(111)-oriented polar orthorhombic ZrO₂ (space group Pca2_1) between short-circuited (0001)-oriented ruthenium electrodes, 6 cation planes thick, hcp Ru strained to fit the film, abrupt single-domain model, polarization counted from cubic fluorite, with 1/2 O added for each outermost cation at its top interface, polarized away from the top interface by TASK on r2SCAN+rVV10 geometries (remark: not checked against measurements) => shift of the top interface's electron barrier from the stoichiometric interface's 0.56 eV
(111)-oriented polar orthorhombic Hf₀.₅Zr₀.₅O₂ (space group Pca2_1) between short-circuited (0001)-oriented ruthenium electrodes, 6 cation planes thick, ordered alloy, hcp Ru strained to fit the film, abrupt single-domain model, polarization counted from cubic fluorite, with In in place of all the outermost cations and 1/2 O removed for each outermost cation at its top interface, polarized away from the top interface by PBEsol on r2SCAN+rVV10 geometries (remark: not checked against measurements) => shift of the top interface's electron barrier from the stoichiometric interface's 0.82 eV
(001)-oriented polar orthorhombic Hf₀.₅Zr₀.₅O₂ (space group Pca2_1) between short-circuited (110)-oriented molybdenum electrodes, 8 cation planes thick, ordered alloy, bcc Mo strained to fit the film, single domain, polarization counted from cubic fluorite, with In in place of all the outermost cations and 1/2 O removed for each outermost cation at its top interface, polarized toward the top interface by PBEsol on r2SCAN+rVV10 geometries (remark: not checked against measurements; an interface reacted) => shift of the top interface's electron barrier from the stoichiometric interface's 0.76 eV
polar tetragonal (P4mm) BaTiO₃(001) slab between the (001) faces of two short-circuited platinum electrodes, BaO-terminated film, 17 cation planes, fcc Pt electrodes clamped to the film lattice, abrupt monodomain model, top interface with a full layer of Pb on the outermost cation sites, polarization pointing into the top interface by RPBE on r2SCAN+rVV10 geometries (remark: not checked against measurements) => shift of the top interface's electron barrier from the stoichiometric interface's -0.44 eV
short-circuited TiN(111)/Hf₀.₅Zr₀.₅O₂(001)/TiN(111) capacitor with a polar Pca2_1 film and N-terminated electrodes, 8 cation planes thick, ordered alloy, rock-salt TiN strained to fit the film, abrupt single-domain model, polarization counted from cubic fluorite, with 1 O removed for each outermost cation at its top interface, polarized toward the top interface by TASK on r2SCAN+rVV10 geometries (remark: not checked against measurements; an electrode reconstructed; an electrode reconstructed in the reference capacitor) => shift of the top interface's electron barrier from the stoichiometric interface's -4.03 eV
wurtzite-type Al₀.₆₇Sc₀.₃₃N(0001) capacitor with Ti-terminated TiN(111) electrodes at zero bias, 8 cation planes thick, ordered alloy with zigzag chains of the rarer cation, rock-salt TiN strained to fit the film, single domain, with In in place of all the outermost cations at its top interface, polarized toward the top interface by r2SCAN+rVV10 (remark: not checked against measurements; the electrode is strained by up to 5.6%; an interface reacted) => shift of the top interface's electron barrier from the stoichiometric interface's -0.62 eV
w-Al₀.₆₇Sc₀.₃₃N(0001) capacitor (Pt(111) electrodes, shorted, V = 0), 8 cation planes thick, ordered alloy with zigzag chains of the rarer cation, fcc Pt strained to fit the film, abrupt single-domain model, with 1 N removed and 1 O added for each outermost cation at its top interface, polarized away from the top interface by RPBE on r2SCAN+rVV10 geometries (remark: not checked against measurements) => shift of the top interface's electron barrier from the stoichiometric interface's -0.04 eV
(001)-oriented polar orthorhombic Hf₀.₅Zr₀.₅O₂ (space group Pca2_1) between short-circuited (110)-oriented tungsten electrodes, 8 cation planes thick, ordered alloy, bcc W strained to fit the film, abrupt single-domain model, polarization counted from cubic fluorite, with 1/2 O removed and 1/2 N added for each outermost cation at its top interface, polarized toward the top interface by PBEsol on r2SCAN+rVV10 geometries (remark: not checked against measurements) => shift of the top interface's electron barrier from the stoichiometric interface's -0.69 eV
short-circuited RuO₂(100)/Hf₀.₅Zr₀.₅O₂(001)/RuO₂(100) capacitor with a polar Pca2_1 film and O-terminated electrodes, 8 cation planes thick, ordered alloy, rutile RuO2 strained to fit the film, abrupt single-domain model, polarization counted from cubic fluorite, with 1/2 H added for each outermost cation at its top interface, polarized away from the top interface by LDA on r2SCAN+rVV10 geometries (remark: not checked against measurements; sensitive to spin; sensitive to spin in the reference capacitor; the reference film became distorted at an interface) => shift of the top interface's electron barrier from the stoichiometric interface's -0.56 eV
a shorted capacitor of wurtzite AlN (0001) between Pt(111) electrodes, 8 cation planes thick, fcc Pt strained to fit the film, single domain, with 1/3 F added for each outermost cation at its top interface, polarized away from the top interface by TASK on r2SCAN+rVV10 geometries (remark: not checked against measurements; an interface reacted; an electrode reconstructed in the reference capacitor) => shift of the top interface's electron barrier from the stoichiometric interface's -0.46 eV
(111)-oriented polar orthorhombic HfO₂ (space group Pca2_1) between short-circuited (0001)-oriented ruthenium electrodes, 6 cation planes thick, hcp Ru strained to fit the film, abrupt single-domain model, polarization counted from cubic fluorite, with 1/2 O removed and 1/2 N added for each outermost cation at its top interface, polarized away from the top interface by LDA on r2SCAN+rVV10 geometries (remark: not checked against measurements) => shift of the top interface's electron barrier from the stoichiometric interface's -0.07 eV
w-Al₀.₆₇Sc₀.₃₃N(0001) capacitor (Mo(110) electrodes, shorted, V = 0), 8 cation planes thick, ordered alloy with zigzag chains of the rarer cation, bcc Mo strained to fit the film, single domain, with Ga in place of all the outermost cations at its top interface, polarized toward the top interface by LDA on r2SCAN+rVV10 geometries (remark: not checked against measurements) => shift of the top interface's electron barrier from the stoichiometric interface's 0.55 eV
a shorted capacitor of polar (Pca21) Hf0.5Zr0.5O2 (001) between Si-ended CoSi2(001) electrodes, 8 cation planes thick, ordered alloy, fluorite-type CoSi2 strained to fit the film, abrupt single-domain model, polarization counted from cubic fluorite, with 1/2 O added and 1/2 H added for each outermost cation at its top interface, polarized away from the top interface by RPBE on r2SCAN+rVV10 geometries (remark: not checked against measurements; the electrode is strained by up to 5.1%; an electrode reconstructed) => shift of the top interface's electron barrier from the stoichiometric interface's 0.79 eV
a shorted capacitor of polar (Pca21) Hf0.5Zr0.5O2 (001) between O-ended IrO2(100) electrodes, 8 cation planes thick, ordered alloy, rutile IrO2 strained to fit the film, abrupt single-domain model, polarization counted from cubic fluorite, with 1/2 O added and 1/2 H added for each outermost cation at its top interface, polarized toward the top interface by LDA on r2SCAN+rVV10 geometries (remark: not checked against measurements; sensitive to spin; the reference film became distorted at an interface) => shift of the top interface's electron barrier from the stoichiometric interface's 1.80 eV
FE Hf₀.₅Zr₀.₅O₂(111) (Pca2_1) between (111)-oriented iridium plates with no voltage across them, 6 cation planes thick, ordered alloy, fcc Ir strained to fit the film, abrupt single-domain model, polarization counted from cubic fluorite, with 1/2 O added and 1/2 H added for each outermost cation at its top interface, polarized toward the top interface by RPBE on r2SCAN+rVV10 geometries (remark: not checked against measurements) => shift of the top interface's electron barrier from the stoichiometric interface's 0.58 eV
wurtzite-type AlN(0001) capacitor with Ti-terminated TiN(111) electrodes at zero bias, 8 cation planes thick, rock-salt TiN strained to fit the film, abrupt single-domain model, with 1/3 N added for each outermost cation at its top interface, polarized toward the top interface by TASK on r2SCAN+rVV10 geometries (remark: not checked against measurements; sensitive to spin in the reference capacitor) => shift of the top interface's electron barrier from the stoichiometric interface's 0.48 eV
(001)-oriented polar orthorhombic HfO₂ (space group Pca2_1) between short-circuited (110)-oriented tungsten electrodes, 8 cation planes thick, bcc W strained to fit the film, abrupt single-domain model, polarization counted from cubic fluorite, with 1/2 O added for each outermost cation at its top interface, polarized away from the top interface by r2SCAN+rVV10 (remark: not checked against measurements) => shift of the top interface's electron barrier from the stoichiometric interface's 0.14 eV
ferroelectric orthorhombic (Pca2_1) Hf₀.₅Zr₀.₅O₂(001) sandwiched between RuAl(110) electrodes under short-circuit conditions, 8 cation planes thick, ordered alloy, CsCl-type RuAl strained to fit the film, abrupt single-domain model, polarization counted from cubic fluorite, with 1/2 O removed and 1/2 F added for each outermost cation at its top interface, polarized away from the top interface by PBEsol on r2SCAN+rVV10 geometries (remark: not checked against measurements) => shift of the top interface's electron barrier from the stoichiometric interface's -0.10 eV